When TiO2 in P21/c (on the lattice of HfO2) is calculated with GGA-PBE, the conduction-band effective mass is 1.21 m₀. In the lab, unstrained TiO2 (anatase, I41/amd) shows an electron mass of 1 m_e (smallest effective mass, slightly oxygen-deficient). We ran GGA-PBEsol on a sheet of TaMo2S4TeSe and found that its mean NN distance is 2.451 Å, its vertical height h between the lowest and highest atoms is 3.814 Å, its a is 3.188 Å, its b-axis length is 16.96 Å and its mean distance between the tantalum site and the 4 closest atoms is 2.420 Å.